DFT results

1. NiSi (space group Pnma), randomly located carbon interstitial defects (C_i), c = 12.0/100 per lattice site, initialized at the position found in a DFT site search, static ions, averaged over current directions: r2SCAN + Kubo-Greenwood on PBEsol geometries (remark: not checked against measurements; the interstitials may not be on their most stable site; another site could change it twofold or more; a cell changed shape, which a film might not allow; not fully relaxed) ρ$_{res}$ 199 μΩ·cm, residual electrical resistivity normalized by defect concentration 17 μΩ cm per % of sites
2. Y5Si3C (space group P63/mcm), r2SCAN structure: r²SCAN ρλ along the a axis at constant λ 64.6 ×10⁻¹⁶ Ω m², ρ₀λ product along c (constant mean free path approximation) 14.8 ×10⁻¹⁶ Ω m², resistivity scaling figure of merit ρλ (constant-λ approximation, from orientation-averaged σ) 30.5 ×10⁻¹⁶ Ω m²
3. MoSi$_{2}$ (space group I4/mmm), Ag hopping between interstitial positions: optB86b-vdW on r2SCAN geometries (remark: not checked against measurements) migration barrier within the (001) plane 2.47 eV, migration energy for three-dimensional diffusion 3.08 eV
4. amorphous Si$_{40}$O$_{70}$ (SiOₓ, x = 1.75), reaction Si-Si + HF → Si-F + H-Si of one molecule with one Si-Si bond, minimum encountered when sampling such bonds: r2SCAN+rVV10 (remark: barely checked against measurements; the glass is a bond-switching model; probably about 0.2 eV too low, to judge by coupled cluster on molecules; a higher saddle may lie on the way) TS energy (relative to the isolated molecule and bare glass) 0.98 eV